Simulation summary

Q: What does DFT (PBEsol) give for Ca3ZnF8 in Cmmm ((100)-plane biaxial strain: -2.4%)?
A: The mean atomic volume is 14.1 A^3/atom.

Task: estimate the PET-OMAD-S (machine-learned potential) result for CsTlCl3 (cesium thallium trichloride) in Fm-3m (+1% uniaxial deformation along [111]).
Answer: mean atomic volume 33.6 A^3/atom